Computed values

formula; symmetry; case; theory; remark; result
aqueous oxidation of the Si-C bond of Si(OSiH3)3-CH3 (a cluster model of a low-k organosilicate) by peracetic acid; -; 3 further explicit waters, etchant at 1 mol/L, multistep oxidation; PBE0-D3(BJ)/SMD//B3LYP-D4; this method missed its lab check; "effective activation Gibbs energy at 25 °C (maximum rise above the lowest preceding minimum, reactants included) 151.5 kJ/mol; log10 k (Eyring, per bond, k in s⁻¹, 25 °C, 1 M etchant) -13.8"
CoSi2; Fm-3m; Zn on Co's site; LAK + defect scattering theory; not checked against measurements; residual resistivity per atomic percent in the dilute limit 3.00 μΩ cm per at.%